First-principles data

K2NaAlBi2 (Ibam) was studied in r2SCAN+rVV10, where its mass density equals 4.50 g/cm³ and its cohesive energy equals 2.46 eV/atom.

Within DFT (r2SCAN), SrTe₃Tl₄ (I4/mcm) is found to have an atomic volume of 34.2 A^3/atom.

Ca₄O₆Pt (R3̄c) was studied in DFT (r2SCAN), where its ΔE_f equals -2.58 eV/atom.

Within r2SCAN+U, O₆TiV₂ (Pnnm) is found to have a modulus of rigidity of 125 GPa and a tensile modulus of 319 GPa.

Within r2SCAN+rVV10, for the best-conducting or the mean polarisation, Mg₃N₇Zr₄ (Cmmm) is found to have an energy of the first plasmon for the polarisation of highest conductivity or averaged over polarisations of 1.42 eV.

Within time-dependent r2SCAN, Al3BS6 (Pmn21) is found to have a position of the main maximum of −Im(1/ε) in TD-DFT of 19.0 eV.

Within r2SCAN+rVV10, rubidium superoxide (RbO₂) (I4/mmm) is found to have a largest site-resolved magnetic moment of 0.31 Bohr magnetons, a net magnetization of 0.00 T, an abs((N_↑ − N_↓)/(N_↑ + N_↓)) at E_F of 0.00 % and a ferromagnetic stabilization energy relative to the lowest competing magnetic order of -6 meV per magnetic atom.

Within DFT (r2SCAN), CuRb₃SiTe₄ (P2₁2₁2₁) is found to have a net spin moment of 0.00 μ_B/atom.

Within r2SCAN+rVV10, Na6Li16CaP8 (Fm-3m) is found to have a ΔE_f of -0.72 eV/atom.

Al₈Mn₃O₁₆Zn (P4̄m2) (temperature: 300) was studied in r2SCAN+U (remark: without scattering by spins), where its largest eigenvalue of κ_lat (r2SCAN+U, phonon BTE, T = 300 K) equals 18.53 W/(m K), its orientation-averaged κ_ph at room temperature with all elements monoisotopic (Boltzmann transport, r2SCAN with a Hubbard U correction) equals 18.40 W/(m K), its κ_ph,a (300 K, r2SCAN+U BTE) equals 18.13 W/(m K), its r2SCAN+U phonon thermal conductivity in the b direction at room temperature from the Boltzmann transport equation equals 18.13 W/(m K) and its phonon thermal conductivity in the c direction at room temperature from the BTE with r2SCAN+U force constants equals 18.53 W/(m K).

Within phonons at Γ and the response to a field (r2SCAN+rVV10), GeNiS (P2₁3) (temperature: 600, bands: hse06, carriers: holes, doping: 19) is found to have an AMSET input static dielectric constant ε_0 of 38.6 and an effective polar optical phonon energy ħω_po of 32 meV.

Within DFT (r2SCAN), As₂CdP₄Pt (Pnnn) is found to have a net spin moment of 0.00 μ_B/atom.